formula	symmetry	system	method	remark	highest zone-center phonon [cm-1]
rock-salt TaC	Fm-3m	-1% (110) biaxial strain	HSE06	without LO-TO splitting	605
V3B4	Immm	-	SevenNet-l3i5 (machine-learned potential)	without LO-TO splitting	901
Hf4IrAu	P4/mmm	-	r2SCAN	without LO-TO splitting	177
Fe2Co	P-3m1	-1.5% (0001) biaxial strain	r2SCAN	without LO-TO splitting	313